Calculations on NbRu2Zn (space group Fm-3m) with DFT-HSE06 yield a DOS near EF (about ±0.2 eV) of 0.579 states/eV per atom and a mean carrier speed at the Fermi energy of 5.179 10⁵ m/s.